DFT results

ωB97X-D3(BJ) gives the product complex of the gas-phase protolysis Ir(cod)Cp + CH3OH → Ir(CH3O)(cod) + CpH (singlet; cod: 1,5-cyclooctadiene) a H-C distance (bond that the reaction forms) of 1.10 Å and a H-C Mayer bond order (bond that the reaction forms) of 0.92.
ωB97X-D3(BJ) gives the transition state of the gas-phase reaction Hf(CH3O)3Cp + SiH(OSiH3)3 → Hf(Si(OSiH3)3)(CH3O)3 + CpH (singlet path; second reactant: a molecular model of a hydride; surface modeled: silica) (remark: another of the model's groups binds in the highest saddle, which may lie too low) a H-C distance (forming bond) of 1.12 Å and a H-C Mayer bond order (forming bond) of 0.84.
ωB97X-D3(BJ) gives the isolated-molecule transition state of the protolysis AlH(CH₃)₂ + HN(CH₃)₂ → AlH(N(CH₃)₂)(CH₃) + CH₄ (singlet path) a H-C distance (forming bond) of 1.40 Å and a H-C Mayer bond order (forming bond) of 0.48.
ωB97X-D3(BJ) predicts that the transition state of the gas-phase protolysis RuCp2 + HBr → RuCpBr + CpH (singlet path) has a H-C distance (forming bond) of 1.15 Å and a H-C Mayer bond order (forming bond) of 0.76.
ωB97X-D3(BJ) gives the reactant complex of the gas-phase protolysis Ir(cod)Cp + HCl → Ir(cod)Cl + CpH (singlet; cod: 1,5-cyclooctadiene) a H-C distance (bond that the reaction forms) of 2.66 Å and a H-C Mayer bond order (bond that the reaction forms) of 0.00.
ωB97X-D3(BJ) predicts that the transition state of the gas-phase protolysis Ni(CH2CHCH2)Cp + HBr → NiCpBr + CH3CHCH2 (singlet path) has a H-C distance (forming bond) of 1.31 Å and a H-C Mayer bond order (forming bond) of 0.49.
ωB97X-D3(BJ) gives the product complex of the gas-phase protolysis Ru(CH2CHCH2)2(cod) + HCl → Ru(CH2CHCH2)(cod)Cl + CH3CHCH2 (singlet; cod: 1,5-cyclooctadiene) a H-C distance (bond that the reaction forms) of 1.10 Å and a H-C Mayer bond order (bond that the reaction forms) of 0.95.
ωB97X-D3(BJ) predicts that the transition state of the gas-phase protolysis NiCp(NO) + HCl → NiCl(NO) + CpH (singlet path) (remark: spin-contaminated) has a H-C distance (forming bond) of 1.83 Å and a H-C Mayer bond order (forming bond) of 0.14.
ωB97X-D3(BJ) predicts that the reactant-side complex (gas-phase protolysis, Ga(CH₃)₂(NH₂) + NH₃ → Ga(CH₃)(NH₂)₂ + CH₄) (singlet) has a H-C distance (bond that the reaction forms) of 3.17 Å and a H-C Mayer bond order (bond that the reaction forms) of 0.00.
ωB97X-D3(BJ) gives the encounter complex of Ga(CH₃)₃ and HN(CH₃)₂ in the gas-phase protolysis yielding Ga(N(CH₃)₂)(CH₃)₂ and CH₄ (singlet) a H-C distance (bond that the reaction forms) of 3.16 Å and a H-C Mayer bond order (bond that the reaction forms) of 0.00.
ωB97X-D3(BJ) gives the transition state of the gas-phase silylation MoCp2Cl2 + SiH4 → Mo(SiH3)CpCl2 + CpH (singlet path) a H-C distance (forming bond) of 1.43 Å and a H-C Mayer bond order (forming bond) of 0.30.
ωB97X-D3(BJ) gives the reactant complex of the gas-phase protolysis Ir(MeCp)(chd) + HBr → Ir(chd)Br + MeCpH (singlet; MeCpH: 1-methylcyclopentadiene, chd: 1,3-cyclohexadiene) a H-C distance (bond that the reaction forms) of 2.62 Å and a H-C Mayer bond order (bond that the reaction forms) of 0.00.